Computed values

Formula, Symmetry, Case, Method, Remark, Result
NaAgAl2S4, I-4, +2% biaxial strain in the (001) plane, r²SCAN, without LO-TO splitting, maximum zone-center phonon frequency (no LO-TO splitting) 448 1/cm
LiBaP, P63/mmc, -, r²SCAN, -, calculated bandgap energy 1.38 eV
Mo3WN2, Pmm2, -, LAK, doubtful: it includes the strain energy of another functional's geometry, formation energy -0.27 eV/atom
AuAlTe2, I-42d, -, HSE06, -, calculated bandgap energy 1.14 eV
SC16 gallium monoarsenide, -, +2.25% biaxial strain in the (111) plane, BEEF-vdW, "doubtful: differences from other cells or methods may come from unequal k-meshes, smearings or other settings", lowest Γ-point phonon frequency excluding acoustic modes (imaginary reported as negative) 62.69 1/cm
TiSi3C4, Pmm2, -, r2SCAN+D3(BJ)-ATM, -, static dielectric constant 13.7
Ba2TiFeO6, Fm-3m, -, r²SCAN, -, V/N 12.5 Å³/atom
Ba4Bi3SbO10, P1, -, HSE06, -, formation energy -1.95 eV/atom